Compound; System; Theory; Remark; Shortest bond length Al-O [Å]; Longest bond length Al-O [Å]
clean α-Al2O3(0001); "surface Al atom (bonded to 5 O; 1.5 Å below the adsorbate-free surface's top heavy atom) beside intact adsorbed WF6, surface coverage 0.73 nm⁻²"; r2SCAN+rVV10; "partly dissociated, with a bond stretched by over 18%; at best metastable, as a reacted form is lower; a bond of the surface opens"; 1.79; 1.89